Computed values

1. Ca1 Mn2 N1 Si2 [I4/mmm]: MS2 (remark: not the ground state; doubtful: it includes the strain energy of another functional's geometry) formation energy from the elements -0.45 eV/atom
2. Ag2 Pd3 Sn2 [R3m]: DFT-LDA formation energy from the elements -0.35 eV/atom
3. ordered In0.75Ga0.25Se [R3m]: r2SCAN+D3(BJ)-ATM formation energy from the elements -0.65 eV/atom
4. Cs2 F6 In1 Rb1 [R-3]: HSE06 hybrid DFT (remark: doubtful: it includes the strain energy of another functional's geometry) formation energy from the elements -2.85 eV/atom
5. ordered Mg0.4Cd0.6S0.4Te0.6 [Imm2]: DFT-LDA (remark: doubtful: it includes the strain energy of another functional's geometry) formation energy from the elements -0.68 eV/atom
6. Hf1 N1 Nb1 [Cmmm]: r2SCAN-L formation energy from the elements -1.13 eV/atom
7. ordered LuTe0.5S0.5 [R-3m]: DFT (PBEsol) formation energy from the elements -1.57 eV/atom
8. NaAgTe [P63/mmc]: r2SCAN meta-GGA formation energy from the elements -0.63 eV/atom
9. HfTaMg2 [P4/mmm]: r2SCAN meta-GGA formation energy from the elements 0.32 eV/atom
10. P1 Ru2 Si1 Y1 [I4mm]: DFT-LDA (remark: doubtful: it includes the strain energy of another functional's geometry) formation energy from the elements -1.06 eV/atom
11. WPt3S8 [P-3m1]: rVV10 formation energy from the elements -0.47 eV/atom
12. Na4AuI2Cl [P2/m]: WC (remark: doubtful: it includes the strain energy of another functional's geometry) formation energy from the elements -1.12 eV/atom